Calculated properties

At the r2SCAN meta-GGA level, an O atom (bonded to 1 In, 1 Ga and 1 Zn; 2.56 Å from the defect) at an O vacancy holding one H (charge -1; as H on metal; the missing O was bonded to 1 In, 1 Ga and 1 Zn; nearest metals In at 1.5 Å, Ga at 1.7 Å, Zn at 1.9 Å, Zn at 3.4 Å and Zn at 3.4 Å) in amorphous InGaZnO4 of low density (5.24 g/cm³) (remark: such values missed their lab check; a learned potential made the glass; metals trap two of the electrons, and in HSE06 such forms are almost never as stable as charge +1) shows a ¹⁷O quadrupole coupling constant (C_Q) of 4.83 MHz and an asymmetry parameter of the nuclear quadrupole interaction of 0.41.
At the HSE06 on r2SCAN geometries level, an O atom (bonded to 2 In and 1 Zn; to 3 In and 1 Zn without the defect; 3.18 Å from the defect) at an O vacancy holding one H (charge +1; as H on metal; the missing O was bonded to 3 In and 1 Zn; nearest metals Zn at 2.1 Å, In at 2.1 Å, In at 2.6 Å, In at 3.1 Å and In at 3.2 Å) in amorphous In-Zn-O with In:Zn = 1:2 (remark: such values missed their lab check; a learned potential made the glass) shows a ¹⁷O quadrupole coupling constant (C_Q) of 4.61 MHz.